formula & space group & method & min. optical phonon freq. at Γ (imag. as negative) [cm⁻¹] \\
\hline
Ba2Au2Sn & Immm, #71 & MACE-MPA-0 (machine-learned potential) & 46.66 \\